Within RPBE + Boltzmann transport with electron-phonon scattering, La3Ga (#221) (remark: the same calculation in r2SCAN missed its lab check on Hall coefficients for a constant mean free path; the lattice has imaginary phonons at 295 K in one or more functionals; the mean free path is too short for Boltzmann transport to be reliable; the phonons aren't converged) is found to have an ordinary low-field Hall coefficient RH at 295 K (negative for electrons) of -1.08 ×10⁻¹⁰ m³/C and a μ_Hall (T = 295 K, e-ph scattering only) of 0.65 cm²/(V s).
Within LAK + Boltzmann transport with a constant mean free path, Rh2Sb (#62) (r²SCAN meta-GGA geometry, axes labelled c, a, b from longest to shortest) (remark: the same calculation in r2SCAN missed its lab check) is found to have an ordinary RH (B ∥ a, B → 0, 295 K) of 1.82 ×10⁻¹⁰ m³/C, a low-field Hall coefficient R0 for H ∥ b at T = 295 K of 7.11 ×10⁻¹⁰ m³/C, an ordinary part of the weak-field Hall coefficient at 295 K for H//c (RH < 0 if electron-like) of 1.78 ×10⁻¹⁰ m³/C and an ordinary Hall coefficient R0 in the weak-field limit at 295 K, averaged over directions (negative for electron-like carriers) of 3.57 ×10⁻¹⁰ m³/C.
1T-TiTe2 (P-3m1) (r2SCAN structure) was studied in HSE06 + Boltzmann transport with a constant mean free path (remark: the same calculation in r2SCAN missed its lab check; without dispersion, so weakly bound layers or chains may lie too far apart; the lattice has imaginary phonons at 295 K in one or more functionals; the mean Hall coefficient's sign depends on the scattering that is assumed; so anisotropic that a polycrystal's value can lie far from the mean), where its ordinary RH (B ∥ a, B → 0, 295 K) equals -64.4 ×10⁻¹⁰ m³/C, its ordinary part of the weak-field Hall coefficient at 295 K for H//c (RH < 0 if electron-like) equals 4.73 ×10⁻¹⁰ m³/C and its ordinary Hall coefficient R0 in the weak-field limit at 295 K, averaged over directions (negative for electron-like carriers) equals -41.3 ×10⁻¹⁰ m³/C.
V3B4 (#71) (structure optimized with r2SCAN, axes chosen so that c > b > a) was studied in r2SCAN + Boltzmann transport with a constant mean free path (remark: this method missed its lab check), where its ordinary RH (B ∥ a, B → 0, 295 K) equals -2.24 ×10⁻¹⁰ m³/C, its low-field Hall coefficient R0 for H ∥ b at T = 295 K equals -0.600 ×10⁻¹⁰ m³/C, its ordinary part of the weak-field Hall coefficient at 295 K for H//c (RH < 0 if electron-like) equals -1.43 ×10⁻¹⁰ m³/C and its ordinary Hall coefficient R0 in the weak-field limit at 295 K, averaged over directions (negative for electron-like carriers) equals -1.42 ×10⁻¹⁰ m³/C.
Zr2Sb (I4/mmm) (r2SCAN structure) was studied in HSE06 + Boltzmann transport with a constant mean free path (remark: the same calculation in r2SCAN missed its lab check; so anisotropic that a polycrystal's value can lie far from the mean), where its ordinary RH (B ∥ a, B → 0, 295 K) equals 4.76 ×10⁻¹⁰ m³/C, its ordinary part of the weak-field Hall coefficient at 295 K for H//c (RH < 0 if electron-like) equals 1.23 ×10⁻¹⁰ m³/C and its ordinary Hall coefficient R0 in the weak-field limit at 295 K, averaged over directions (negative for electron-like carriers) equals 3.58 ×10⁻¹⁰ m³/C.
Within r2SCAN + spin-orbit coupling + Boltzmann transport with a constant mean free path, rutile-type tantalum(IV) oxide (structure optimized with r2SCAN) (remark: the same calculation in r2SCAN missed its lab check; the lattice has imaginary phonons at 295 K in one or more functionals; so anisotropic that a polycrystal's value can lie far from the mean) is found to have an ordinary RH (B ∥ a, B → 0, 295 K) of -2.43 ×10⁻¹⁰ m³/C, an ordinary part of the weak-field Hall coefficient at 295 K for H//c (RH < 0 if electron-like) of -2.99 ×10⁻¹⁰ m³/C and an ordinary Hall coefficient R0 in the weak-field limit at 295 K, averaged over directions (negative for electron-like carriers) of -2.62 ×10⁻¹⁰ m³/C.
Sr4Bi3 (#220) (structure optimized with r2SCAN) was studied in HSE06 + Boltzmann transport with a constant mean free path (remark: the same calculation in r2SCAN missed its lab check; without dispersion, so weakly bound layers or chains may lie too far apart), where its ordinary low-field Hall coefficient RH at 295 K (negative for electrons) equals 16.4 ×10⁻¹⁰ m³/C.
rubidium-intercalated graphite (RbC8) (structure optimized with r2SCAN, axes chosen so that c > b > a) was studied in LAK + Boltzmann transport with a constant mean free path (remark: the same calculation in r2SCAN missed its lab check; so anisotropic that a polycrystal's value can lie far from the mean), where its ordinary RH (B ∥ a, B → 0, 295 K) equals -11.5 ×10⁻¹⁰ m³/C, its low-field Hall coefficient R0 for H ∥ b at T = 295 K equals 2.35 ×10⁻¹⁰ m³/C, its ordinary part of the weak-field Hall coefficient at 295 K for H//c (RH < 0 if electron-like) equals 1.06 ×10⁻¹⁰ m³/C and its ordinary Hall coefficient R0 in the weak-field limit at 295 K, averaged over directions (negative for electron-like carriers) equals -2.71 ×10⁻¹⁰ m³/C.